Calculated properties

According to r2SCAN+D3(BJ), C5H5NTe3 (P-1) has a volume of 14.8 Å³/atom.
At the optB88-vdW level, 2H-NbS2 (P63/mmc) (+2% uniaxial strain along [11-20], other dimensions held) shows a density of states within about 0.2 eV of the Fermi level of 0.979 states/eV per atom, an energy relative to the unstrained cell of 4.121 meV/atom and a uniaxial stress, positive in tension of 3.268 GPa.
At the DFT-PBEsol level, double perovskite LiLa2NbO6 (uniaxial [001] strain of -0.5%) shows a mean electron effective mass of 2.04 m_e.
At the RPA@r2SCAN level, CaH2O2 (P-3m1) shows a formation energy of -2.02 eV/atom. In experiments on CaH2O2 (P-3m1), the formation enthalpy is -985.2 kJ/mol, or -2.042 eV/atom (portlandite, 298.15 K).
According to DFT-PBEsol, Pd5AuC2 (C2) has a density of states within about 0.2 eV of the Fermi level of 0.326 states/eV per atom.
At the DFT-PBEsol level, Ge3NbO8 (Cmmm) shows a density of states within about 0.4 eV of the Fermi level of 0.148 states/eV per atom.
At the DFT-PBEsol level, MnPd2 (Pnma) shows a net magnetic moment of 0.00 μB/atom.
According to HSEsol, Sr2Ir4InGe3 (P-4m2) has a volume of 18.9 Å³/atom.
At the N12-SX level, Cs3Ag2I (P4/mmm) shows a calculated smallest direct gap of 1.341 eV.
At the ωB97X level, C12H4I4Se2S4 (P-1) shows a calculated smallest direct gap of 3.523 eV.
At the DFT-PBEsol level, Ni7Sn (P-6m2) shows a density of 9.592 g/cm³, a mean distance to the nearest neighbour of 2.474 Å, a lattice constant a of 5.072 Å, a lattice constant c of 4.115 Å and a mean distance from the Sn site to its 12 nearest neighbours of 2.553 Å.
According to DFT-HSE06, RbKNaSb (P63mc) has a calculated band gap of 0.88 eV.
At the DFT-r2SCAN level, Pd2Ge (P6_3/mmc) shows a density of states within about 0.2 eV of the Fermi level of 0.486 states/eV per atom.
According to DFT (LDA), Sr4AuCu3 (Pmm2) has a volume of 25.8 Å³/atom.
At the DFT-PBEsol level, Li2MnCl4 (I-42m) (parallel spin alignment) shows a calculated band gap of 2.74 eV.
According to DFT-r2SCAN, AuGa2PSe2 (I-4m2) has a volume of 23.1 Å³/atom.